Simulation summary

With HSE, we obtain for interstitial F in zinc-blende BP (space group F-43m) a distance from the F atom to its nearest neighbour, B (charge +1) of 1.46 Å and a distance from the F atom to its nearest neighbour, B (charge 0) of 1.42 Å.
Calculations on a fluorine-for-carbon substitution (F_{C}) in B4C (space group Cm, #8) (Wyckoff 2a site, 4-fold coordinated by B, mean neighbour distance 1.56 Å) with DD-RSH-CAM yield a distance from the F atom to its nearest neighbour, B (charge +1) of 1.46 Å, a displacement of the F atom from the lattice site (charge +1) of 0.70 Å, a distance from the F atom to its nearest neighbour, B (charge -1) of 1.32 Å and a displacement of the F atom from the lattice site (charge -1) of 0.99 Å.